Computed values

r2SCAN run on InGaZnO4 in a low-density amorphous state at 4.75 g/cm³, Ga atom (bonded to 4 O; 3.75 Å from the defect) at interstitial H (charge +1; as a hydroxyl; nearest metals Zn at 2.4 Å, In at 2.5 Å, Zn at 2.6 Å, Ga at 3.3 Å and Ga at 3.7 Å) (remark: such values missed their lab check; a learned potential made the glass) finished: quadrupole coupling C_Q of ⁷¹Ga = 13.3 MHz, field-gradient asymmetry η = 0.36